When rhombohedral SnPd$_{2}$Ba (R-3m) (using the BaRh$_{2}$Sn cell parameters) is calculated with r²SCAN (remark: without LO-TO splitting), the highest optical phonon frequency at Γ is 196 cm-1. When trigonal ordered W$_{0.5}$Mo$_{0.5}$S$_{1.5}$Se$_{0.5}$ (P3m1) (pressurized to 4 GPa) is calculated with r²SCAN+D3(BJ), the volume per atom is 17.4 Å3/atom. When hexagonal ordered KSe$_{0.5}$S$_{0.5}$ (P6$_{3}$mc) is calculated with optPBE-vdW, the longitudinal wave velocity of the polycrystalline aggregate is 3.561 km/s, the transverse sound velocity v$_{t}$ of the polycrystalline aggregate is 2.046 km/s and the Debye characteristic temperature from elastic data is 212.2 K. We ran rigid-ion Morse (force field) on MgZnO2 (Pmmn) (at 8 GPa) and found that its volume per atom is 8.9 Å3/atom. When tetragonal Mn$_{3}$Nb$_{2}$V (P4/mmm) is calculated with r²SCAN+SOC, the calculated bandgap is 0.00 eV. We ran GGA-PBEsol on LaPdSn (P-62m) (+4.5% uniaxial strain along [11-20], other dimensions held) and found that its electronic DOS in a window of about ±0.2 eV centered on the Fermi energy is 0.302 states/eV per atom, its strain energy is 18.48 meV per atom and its tension-positive uniaxial stress is 5.416 GPa. We ran r²SCAN+D3(BJ) on TiClI3 (P63mc) (at 3 GPa) and found that its calculated bandgap is 1.67 eV. We ran r²SCAN on triclinic BeNa$_{2}$GeSe$_{3}$S (P1) ((001) biaxial strain, ε$_{∥}$ = +1.5%, ε$_{⊥}$ = 0) and found that its lowest optical phonon frequency at Γ (imaginary shown as negative) is 68.57 cm-1, its direction-averaged optical dielectric constant is 5.014 and its orientationally averaged refractive index in the long-wavelength limit is 2.239.